Computed values

At the r2SCAN level, Li3AuI4 (Amm2) shows an atomic volume of 33.0 Å3/atom.
According to PBEsol, tetragonal CaPtGa6 (P4/mmm, tetragonal) (biaxially strained by -1% in the (001) plane) has a theoretical band-gap energy of 0.00 eV.
At the r2SCAN level, tetragonal TiFe2Ga5 (I4/mmm, tetragonal) shows a magnetization M of 0.60 μB/atom.
According to optB86b-vdW, tetragonal MnRu5Ga4 (P4/mmm, tetragonal) (at the lattice parameters of MnCo5Ga4) has a magnetization M of 0.21 μB/atom.
At the LDA level, monoclinic Pd5Al2 (C2/c, monoclinic) (remark: doubtful: it includes the strain energy of another functional's geometry) shows a formation energy from the elements of -0.67 eV atom⁻¹.
According to PBEsol+U, a sheet of AmOI has a magnetization M of 2.00 μB/atom.
According to PET-OMat-S (machine-learned potential), tetragonal Fe5AlSi4 (P4/mmm, tetragonal) has a Hill-averaged shear modulus G_H of 126.3 GPa, a modulus of elasticity (Hill average) of 318.7 GPa, an elastic constant C11 of 413.8 GPa, an elastic constant C12 of 132.9 GPa, an elastic constant C13 of 127.7 GPa and an elastic constant C33 of 404.2 GPa.
According to HSE06+D3(BJ), C3H5N3O8 (Cmc21) (-0.5% biaxial strain in the (001) plane) (remark: doubtful) has a m_e* of 5.99 mₑ.
At the PET-OMAD-S (machine-learned potential) level, trigonal NaLuTe2 (P3m1, trigonal) (P3m1-type order, 38% pairs of dissimilar atoms) shows a Hill-averaged shear modulus G_H of 10.86 GPa, a modulus of elasticity (Hill average) of 28.93 GPa, a frequency of the highest optical mode at Γ in the computed cell of 179.1 cm^-1, a ΔE relative to the P63/mmc configuration of 89.70 meV atom⁻¹, a ν (Hill average) of 0.332 and a polycrystalline P-wave velocity of 2.612 km s⁻¹.
At the HSE06 level, trigonal PbCd2SeTe2 (P3m1, trigonal) shows a theoretical smallest valence-to-conduction band gap at the same k-point of 1.095 eV and a hole eff. mass (directional harmonic avg.) of 0.361 mₑ.
At the HSE06 level, cubic YC (F-43m, cubic) shows a near-Fermi-level density of states (DOS, window half-width ≈ 0.2 eV) of 0.860 states/eV per atom, a mean Fermi speed of 4.220 10⁵ m/s and a total energy with respect to the Cmcm structure of 616.6 meV atom⁻¹.
At the PBEsol level, monoclinic ordered Cd0.6Zn0.4S0.2Te0.8 (Cm, monoclinic) shows a Θ_D (elastic) of 193.2 K.
At the mBJ level, rhombohedral Pb2AlTaO6 (R-3, rhombohedral) shows a m_e* of 1.24 mₑ.
At the r2SCAN level, monoclinic Li3NbS2Se2 (Cc, monoclinic) (Cc-type order, 53% pairs of dissimilar atoms) (remark: doubtful: a label or description may not fit the structure that was computed) shows a ΔE relative to the Cmm2 configuration of 1.015 meV atom⁻¹.
At the MACE-MPA-0 (machine-learned potential) level, Ba2AlPbS6 (P4/mmm) (remark: without LO-TO splitting) shows a highest Γ-point phonon frequency of 410 cm^-1.
At the PBEsol0 level, monoclinic Cu3I2ClBr6 (C2/m, monoclinic) (at the lattice parameters of Ag3I2ClBr6) shows a theoretical smallest valence-to-conduction band gap at the same k-point of 1.404 eV.
At the r2SCAN+D3(BJ) level, TaPt3Se8 (C2/m) (+1.6% uniaxial strain along [001]) shows a near-Fermi-level density of states (DOS, window half-width ≈ 0.4 eV) of 0.272 states/eV per atom, an E_strained − E_unstrained of 1.877 meV atom⁻¹ and a uniaxial stress (tension positive) of 1.632 GPa.
According to HLE16, monoclinic In2Se5 (Cc, monoclinic) (-1% strain applied along the [100] axis) has a m_e* of 0.60 mₑ.
At the TPSS level, orthorhombic Pd3Au3In2 (Pmmm, orthorhombic) (-1.5% strain applied along the [001] axis) shows a R(589 nm) of 59.96 %, a refractive index at a wavelength of 589 nm of 2.343, an extinction coefficient κ (λ = 589 nm) of 3.498, a refractive index at a wavelength of 193 nm of 1.454 and an extinction coefficient κ (λ = 193 nm) of 1.796.
At the PBEsol level, tetragonal Mn2Fe3Ni2 (I4mm, tetragonal) (biaxially strained by -3% in the (110) plane, cell otherwise fixed) (remark: doubtful) shows a ⟨d_NN⟩ of 2.374 Å, a shortest Ni–neighbor distance in the first coordination shell of 2.395 Å and a longest Ni–X distance (X = first-shell neighbor) of 2.453 Å.
According to SCAN, monoclinic ordered CdAl1.5Ga0.5Se4 (C2, monoclinic) has a theoretical smallest valence-to-conduction band gap at the same k-point of 2.418 eV.
At the HSE06 level, tetragonal LaCuSb2O7Cl (P4/mmm, tetragonal) (under 3 GPa pressure) shows a magnetization M of 0.08 μB/atom.
At the r2SCAN level, cubic Cs2MnI6 (Fm-3m, cubic) shows a formation energy from the elements of -1.24 eV atom⁻¹.
According to M08-HX, La2S2HF (Pmma) has a theoretical band-gap energy of 5.18 eV.